hybrid DFT (HSE06) predicts that hexagonal calcium scandium sulfide (CaScS$_{2}$) (P6$_{3}$/mmc, hexagonal) has a calculated band gap of 0.00 eV.

hybrid DFT (HSE06) predicts that hexagonal Ba$_{5}$PbSr$_{2}$Ta$_{4}$O$_{18}$ (P$\bar{6}$, hexagonal) has a calculated band gap of 4.81 eV.

BLYP predicts that SrAl2 (I41/amd) (on the lattice of SrZn2) has a calculated band gap of 0.00 eV.

r²SCAN0 gives triclinic BaBS$_{3}$ (P1, triclinic) a calculated band gap of 3.37 eV.